- otherwise H-covered Si(110), band of the symmetric As-H stretch of AsH2 bonded to Si (mixed with the Si-H stretch of SiH bonded to three Si; one mode per cell) at the reacting site after the step AsH3(g) → AsH2* + H* (at two bonded surface atoms (bare Si and bare Si)), 1.3 nm² cell: r²SCAN+rVV10 (remark: the product may have lower forms) mean length of the stretching bonds 1.520 Å, Cartesian force constant between the bond's two atoms (along the bond) 16.7 eV/Å², share of the named motion in the band 55 %